At the r²SCAN+D3(BJ) level, neutral v_Ga (site 1 of 7) in Ga₇InTe₂Se₆ [P1] (32-atom cell) (remark: doubtful: the moment doesn't fit the electron count, so bands are partly filled on this k-mesh) shows a net μ_spin per cell of 0.557 Bohr magnetons and a largest atomic spin magnetic moment of 0.049 Bohr magnetons. According to PBEsol, Sn_Co in CoAgF₄ [Cmmm] (1 in 4) (remark: not the ground state) has a net μ_spin per cell of 11 Bohr magnetons and a largest atomic spin magnetic moment of 2.884 Bohr magnetons. At the r2SCAN level, neutral v_W (site 2 of 2) in CoIr₂W [Amm2] (32-atom cell) (remark: doubtful) shows a net μ_spin per cell of 10.45 Bohr magnetons. At the PBEsol level, a neutral K vacancy (site 2 of 3) in K3AlO3 [C2/m] (28-atom cell) shows a net μ_spin per cell of 1 Bohr magnetons and a largest atomic spin magnetic moment of 0.146 Bohr magnetons. According to HSE06, W_Ta in NbTa₃K₄O₁₂ [Im3̄m] (1 in 6) (remark: doubtful) has a net μ_spin per cell of 0.500 Bohr magnetons and a largest atomic spin magnetic moment of 0.177 Bohr magnetons. At the optB88-vdW level, Pb_Bi in BiKO₂ [C2/c] (1 in 8) shows a net μ_spin per cell of 1 Bohr magnetons and a largest atomic spin magnetic moment of 0.189 Bohr magnetons. According to r2SCAN, Fe_Al in Al₂In₂P₃As [Cmm2] (1 in 8) has a net μ_spin per cell of 5 Bohr magnetons and a largest atomic spin magnetic moment of 3.601 Bohr magnetons. At the r²SCAN+rVV10 level, neutral v_Ti (site 3 of 3) in Ti₃LiO₆ [R3] (40-atom cell) shows a net μ_spin per cell of 0.000 Bohr magnetons and a largest atomic spin magnetic moment of 0.000 Bohr magnetons. At the SOGGA level, a neutral Ni vacancy (site 1 of 3) in Ba6Ni5O15 [R32] (26-atom cell) shows a net μ_spin per cell of 1.999 Bohr magnetons and a largest atomic spin magnetic moment of 0.213 Bohr magnetons. According to LDA, P substituting for O (6-fold site) in CsNaTiO3 [Cmcm] (1 in 18) has a net μ_spin per cell of 1 Bohr magnetons and a largest atomic spin magnetic moment of 0.895 Bohr magnetons. At the AM05 level, Au_In in cubic indium(III) nitride (1 in 27) shows a net μ_spin per cell of 2 Bohr magnetons and a largest atomic spin magnetic moment of 0.494 Bohr magnetons. According to r²SCAN+D3(BJ)-ATM, Mo_As in Mg₂BaAs₂O₈ [R3̄] (1 in 8) has a net μ_spin per cell of 1 Bohr magnetons. At the mTASK level, neutral v_Al (site 5 of 6) in Al₆GaScN₈ [Pm] (32-atom cell) shows a net μ_spin per cell of 3 Bohr magnetons and a largest atomic spin magnetic moment of 0.605 Bohr magnetons. According to HSE06, Sn_As (site 3 of 5) in Ga₆PAs₅ [Pm] (1 in 10) (remark: doubtful) has a net μ_spin per cell of 0.000 Bohr magnetons and a largest atomic spin magnetic moment of 0.000 Bohr magnetons. At the mTASK level, W_Mn in a sheet of Mn₂MgO₈ (1 in 6) shows a net μ_spin per cell of 1 Bohr magnetons. At the r2SCAN level, Ga_Ge in Cs₃GeF₇ [P4/mbm] (1 in 4) shows a net μ_spin per cell of 1 Bohr magnetons and a largest atomic spin magnetic moment of 0.214 Bohr magnetons. According to r²SCAN+rVV10, neutral v_Sb (site 1 of 2) in Al₅P₂Sb₃ [Imm2] (30-atom cell) has a net μ_spin per cell of 1 Bohr magnetons and a largest atomic spin magnetic moment of 0.122 Bohr magnetons. At the PBEsol level, neutral v_O (site 1 of 6) in WZn₂CuO₆ [P1] (30-atom cell) shows a net μ_spin per cell of 1 Bohr magnetons and a largest atomic spin magnetic moment of 0.387 Bohr magnetons. At the optB86b-vdW+U level, Cu_Ge in ilmenite-type zinc metagermanate [R3̄] (1 in 8) shows a net μ_spin per cell of 1.001 Bohr magnetons and a largest atomic spin magnetic moment of 0.556 Bohr magnetons. At the PBEsol level, Mn substituting for Zr in monoclinic ZrO2 [P21/c] (1 in 8) shows a net μ_spin per cell of 3 Bohr magnetons and a largest atomic spin magnetic moment of 2.504 Bohr magnetons. At the optB86b-vdW level, a neutral As vacancy (site 3 of 4) in Al3PAs2 [Pm] (48-atom cell) shows a net μ_spin per cell of 0.998 Bohr magnetons and a largest atomic spin magnetic moment of 0.085 Bohr magnetons. According to EV93, a vanadium substitutional on Fe in FeLa₂LiO₆ [R3̄] (1 in 4) (remark: not the ground state) has a net μ_spin per cell of 8.994 Bohr magnetons and a largest atomic spin magnetic moment of 2.394 Bohr magnetons. At the r²SCAN+rVV10 level, a neutral Cs vacancy (site 1 of 2) in Cs4CdNi3F12 [R-3m] (40-atom cell) shows a net μ_spin per cell of 13 Bohr magnetons and a largest atomic spin magnetic moment of 1.940 Bohr magnetons. According to HSE06, neutral In_Sb (next to 4 In) in AlIn₃As₂Sb₂ [Pmm2] (32-atom cell) (remark: doubtful) has a net μ_spin per cell of 0.000 Bohr magnetons.